First-principles data

compound & symmetry & system & functional & remark & result \\
\hline
ferroelectric orthorhombic HfO2 & - & C_O–N_O pair, charge +3, at a 3-fold site of O, C1 symmetry, local vibrational mode: the 2nd highest of 2 & DFT-r2SCAN & its lab check passed, but had no case like this; the structure may be metastable in r2SCAN & isotope shift of the harmonic wavenumber (¹⁵N in place of ¹⁴N at the defect's N) -12.6 cm-1; isotope shift of the harmonic wavenumber (¹³C in place of ¹²C at the defect's C) -10.7 cm-1; isotope shift of the harmonic wavenumber (¹⁸O in place of ¹⁶O at an O 1.45 Å from the defect's C) -4.7 cm-1 \\
θ-Al2O3 & C2/m & H_i defect, charge +1, Cs symmetry, local vibrational mode: the 2nd highest of 2, a bend or wag of H across its bond to O & DFT-r2SCAN & - & isotope shift of the harmonic wavenumber (¹⁸O in place of ¹⁶O at an O 0.97 Å from the defect's H) -3.2 cm-1 \\
zinc-blende GaAs & F-43m & Zn_Ga–Li_i pair, charge 0, C2v symmetry, local vibrational mode: the 3rd highest of 3 & DFT-r2SCAN & - & isotope shift of the harmonic wavenumber (⁶Li in place of ⁷Li at the defect's Li) 25.0 cm-1 \\
bixbyite In2O3 & Ia-3 & Mo on In's site next to Si on In's site, charge +2, C1 symmetry, local vibrational mode: the 2nd highest of 4 found about its light atoms & DFT-r2SCAN & its lab check passed, but had no case like this & isotope shift of the harmonic wavenumber (³⁰Si in place of ²⁸Si at the defect's Si) -8.5 cm-1 \\
bixbyite Y2O3 & - & Al_Y–N_O pair, charge +3, C1 symmetry, local vibrational mode: the 2nd highest of 6 & DFT-r2SCAN & its lab check passed, but had no case like this & isotope shift of the harmonic wavenumber (¹⁸O in place of ¹⁶O at an O 1.76 Å from the defect's Al) -15.9 cm-1 \\
BN & F-43m & interstitial H, charge 0, C3v symmetry, local vibrational mode: the only one, mainly a stretch of N-H & DFT-r2SCAN & rough, as the stretch pulls hard on its neighbours & isotope shift of the harmonic wavenumber (D in place of the defect's H) -759.2 cm-1; harmonic H/D wavenumber ratio (D in place of the defect's H) 1.383; isotope shift of the harmonic wavenumber (¹⁵N in place of ¹⁴N at an N 1.06 Å from the defect's H) -2.4 cm-1 \\
wurtzite GaN & P63mc & interstitial N next to interstitial N, charge +1, C1 symmetry, local vibrational mode: the 5th highest of 7, in a phonon gap & DFT-r2SCAN & its lab check passed, but had no case like this & isotope shift of the harmonic wavenumber (¹⁵N in place of ¹⁴N at both of the defect's N) -1.9 cm-1; isotope shift of the harmonic wavenumber (¹⁵N in place of ¹⁴N at an N 1.40 Å from the defect's N) -10.5 cm-1 \\
2H-MoS2 & - & C_S–C_S pair, 2H polytype, at the measured lattice, charge -2, D3h symmetry, local vibrational mode: the 3rd highest of 4, shared by the defect's C and C, 2-fold degenerate & DFT-r2SCAN & - & isotope shift of the harmonic wavenumber (¹³C in place of ¹²C at both of the defect's C) -26.5 cm-1 \\